Calculated properties

compound & symmetry & case & theory & density of states within about 0.2 eV of the Fermi level [states/eV per atom] \\
\hline
Ga2NAs & R3m & at 12 GPa & AM05 & 0.123 \\